Simulation summary

Q: What does WC give for calcium yttrium sulfide (CaYS2) in #123?
A: The DOS within ~0.2 eV of EF is 0.291 states/eV per atom and the mean carrier speed at the Fermi energy is 7.835 10⁵ m/s.

Q: What does BEEF-vdW give for the Ti-Nb-Ni-Pd compound Ti6Nb3NiPd2 in #65?
A: The atomic volume is 16.3 Å3/atom.

Q: What does HSE give for BeZnSe2 in P-4m2 (+2% uniaxial strain along [001])?
A: The calculated direct gap Eg,dir is 3.433 eV.

Q: What does r²SCAN give for Ge5SiN8 in #216 (-1.5% isotropic strain within the (111) plane)?
A: The min. optical phonon freq. at Γ (imag. as negative) is 152.6 cm^-1, the average lattice thermal conductivity at 300 K is 59.37 W/(m·K), the phonon thermal conductivity perpendicular to the c-axis at 300 K is 59.33 W/(m·K), the κL,c(300 K) is 59.45 W/(m·K) and the isotopically pure lattice thermal conductivity κ_pure at 300 K, averaged over x, y and z is 63.27 W/(m·K).